Computed values

## Sc2(CN2)3 (C2/m)
r2SCAN meta-GGA results
electrons per atom (filled shells, Sc 3d): 1.3
band centre from the valence band top (filled shells, Sc 3d): -3.96 eV
electrons per atom (filled shells, C 2p): 1.9
band centre from the valence band top (filled shells, C 2p): -5.34 eV
electrons per atom (filled shells, N 2p): 3.9
band centre from the valence band top (filled shells, N 2p): -3.96 eV

## C5H12GaN (P21/c)
r2SCAN+rVV10 results
electrons per atom (filled shells, Ga 4p): 1.5
band centre from the valence band top (filled shells, Ga 4p): -1.97 eV
electrons per atom (filled shells, C 2p): 3.1
band centre from the valence band top (filled shells, C 2p): -4.62 eV

## Mg14ZnVO16 (P4/mmm)
r2SCAN+U results
electrons per atom (filled shells, Zn 3d): 9.9
band centre from the valence band top (filled shells, Zn 3d): -7.02 eV
electrons per atom (filled shells, V 3d): 3.6
band centre from the valence band top (filled shells, V 3d): -1.10 eV
electrons per atom (filled shells, O 2p): 5.5
band centre from the valence band top (filled shells, O 2p): -4.95 eV

## Sc2Zn2In (Cmmm)
r2SCAN meta-GGA results
electrons per atom (filled shells, Sc 3d): 2.0
band centre from the Fermi level (filled shells, Sc 3d): -1.54 eV
electrons per atom (filled shells, Zn 3d): 9.9
band centre from the Fermi level (filled shells, Zn 3d): -7.42 eV
electrons per atom (filled shells, In 5s): 1.3
band centre from the Fermi level (filled shells, In 5s): -5.93 eV

## BaBiO2I (Cmcm)
r2SCAN meta-GGA results
electrons per atom (filled shells, O 2p): 5.1
band centre from the valence band top (filled shells, O 2p): -1.94 eV
electrons per atom (filled shells, I 5p): 5.7
band centre from the valence band top (filled shells, I 5p): -1.27 eV

## CaIrSn (P4/nmm)
r2SCAN+rVV10 results
electrons per atom (filled shells, Ir 5d): 8.3
band centre from the Fermi level (filled shells, Ir 5d): -2.80 eV
electrons per atom (filled shells, Sn 5s): 1.5
band centre from the Fermi level (filled shells, Sn 5s): -7.99 eV
electrons per atom (filled shells, Sn 5p): 3.3
band centre from the Fermi level (filled shells, Sn 5p): -3.12 eV

## CaAu (Pnma)
r2SCAN meta-GGA results
electrons per atom (filled shells, Au 5d): 9.8
band centre from the Fermi level (filled shells, Au 5d): -4.80 eV

## Cs3K3GeI8 (R-3m)
r2SCAN+rVV10 results
electrons per atom (filled shells, Cs 5p): 6.0
band centre from the valence band top (filled shells, Cs 5p): -7.56 eV
electrons per atom (filled shells, K 3p): 6.0
band centre from the valence band top (filled shells, K 3p): -12.82 eV
electrons per atom (filled shells, Ge 4s): 2.0
band centre from the valence band top (filled shells, Ge 4s): -6.07 eV

## Ca2Ni4As3P (P-4m2)
r2SCAN meta-GGA results
electrons per atom (filled shells, Ni 3d): 8.9
band centre from the Fermi level (filled shells, Ni 3d): -2.14 eV
electrons per atom (filled shells, As 4s): 1.7
band centre from the Fermi level (filled shells, As 4s): -11.79 eV
electrons per atom (filled shells, As 4p): 4.1
band centre from the Fermi level (filled shells, As 4p): -4.08 eV

## ScFe2B6 (Immm)
r2SCAN meta-GGA results
electrons per atom (filled shells, Sc 3d): 1.7
band centre from the Fermi level (filled shells, Sc 3d): -3.50 eV
electrons per atom (filled shells, Fe 3d): 6.8
band centre from the Fermi level (filled shells, Fe 3d): -3.15 eV
electrons per atom (filled shells, B 2p): 2.6
band centre from the Fermi level (filled shells, B 2p): -5.71 eV

## CaNi2Cu (R3m)
r2SCAN meta-GGA results
electrons per atom (filled shells, Ni 3d): 9.0
band centre from the Fermi level (filled shells, Ni 3d): -1.74 eV
electrons per atom (filled shells, Cu 3d): 9.8
band centre from the Fermi level (filled shells, Cu 3d): -3.16 eV

## In2Ga3 (R-3m)
r2SCAN meta-GGA results
electrons per atom (filled shells, Ga 4p): 1.9
band centre from the Fermi level (filled shells, Ga 4p): -4.15 eV

## KMnP (P4/nmm)
r2SCAN meta-GGA results
electrons per atom (filled shells, K 3p): 6.0
band centre from the valence band top (filled shells, K 3p): -15.02 eV
electrons per atom (filled shells, Mn 3d): 5.5
band centre from the valence band top (filled shells, Mn 3d): -2.87 eV
electrons per atom (filled shells, P 3p): 4.6
band centre from the valence band top (filled shells, P 3p): -2.49 eV

## Na3Mn2SbO6 (C2/m)
r2SCAN+U results
electrons per atom (filled shells, O 2p): 5.2
band centre from the valence band top (filled shells, O 2p): -3.47 eV

## Hf3PtAl3Si2 (P-62m)
r2SCAN meta-GGA results
electrons per atom (filled shells, Si 3p): 3.0
band centre from the Fermi level (filled shells, Si 3p): -3.99 eV

## Pd4SnB (Cmc21)
r2SCAN meta-GGA results
electrons per atom (filled shells, Pd 4d): 9.3
band centre from the Fermi level (filled shells, Pd 4d): -3.40 eV
electrons per atom (filled shells, Sn 5s): 1.4
band centre from the Fermi level (filled shells, Sn 5s): -8.10 eV
electrons per atom (filled shells, Sn 5p): 2.6
band centre from the Fermi level (filled shells, Sn 5p): -3.79 eV